Computed values

monoclinic lutetium tungsten oxide LuWO4 [P2/c], at 15 GPa by r2SCAN meta-GGA => density of states within about 0.4 eV of the Fermi energy 0.413 states/eV per atom
monoclinic cobalt cadmium oxide CoCd2O3 [Cc] by optB86b-vdW (remark: not the ground state) => density of states within about 0.4 eV of the Fermi energy 0.451 states/eV per atom, electron spin polarization in an energy window around EF -85.53 %, maximum local spin moment 2.533 Bohr magnetons
tetragonal Ba-Ca-La compound Ba10CaLa [I4/mmm], +2% biaxial strain in the (100) plane by HSE06 hybrid DFT => density of states within about 0.4 eV of the Fermi energy 1.301 states/eV per atom, energy relative to the unstrained structure 2.731 meV atom⁻¹, mean in-plane stress σ∥ (positive = tensile) 0.336 GPa
SrMgZn2Ge2 [C2/m] by DFT-LDA => density of states within about 0.4 eV of the Fermi energy 0.181 states/eV per atom
cubic hafnium ruthenium iron germanide HfRuFeGe [F-43m] by GGA-PBEsol => density of states within about 0.4 eV of the Fermi energy 0.299 states/eV per atom, highest phonon frequency at q = 0 for the cell used in the calculation 249.0 cm^-1
trigonal Ta2Mo2S7Se [P3m1] by r2SCAN+D3(BJ) => density of states within about 0.4 eV of the Fermi energy 0.327 states/eV per atom
rhombohedral zirconium titanium telluride Zr2TiTe6 [R-3] by PBEsol+SOC => density of states within about 0.4 eV of the Fermi energy 0.480 states/eV per atom
trigonal In5AlN3P3 [P3m1] by HSE06 hybrid DFT => density of states within about 0.4 eV of the Fermi energy 0.038 states/eV per atom, Voigt–Reuss–Hill shear modulus 41.71 GPa, Young's modulus (Voigt–Reuss–Hill average) 109.4 GPa, stiffness matrix element C11 151.6 GPa, stiffness matrix element C12 66.82 GPa, stiffness matrix element C13 61.55 GPa
trigonal hafnium zirconium molybdenum nitride HfZr4MoN6 [P3m1] by HSE06 hybrid DFT => density of states within about 0.4 eV of the Fermi energy 0.304 states/eV per atom
hexagonal magnesium aluminum boride Mg3AlB8 [P6/mmm] by r2SCAN+rVV10 => density of states within about 0.4 eV of the Fermi energy 0.167 states/eV per atom
Cr4Mg [P-1] by WC => density of states within about 0.4 eV of the Fermi energy 0.931 states/eV per atom
ZrMoS4 [Pmmn] by SCAN => density of states within about 0.4 eV of the Fermi energy 0.537 states/eV per atom